We ran HSE06 on the Hf2TiN(010) surface (Immm, No. 71) (t_film = 8.1 Å) (remark: doubtful: it includes the strain energy of another functional's geometry) and found that its surface energy is 2.0 J/m².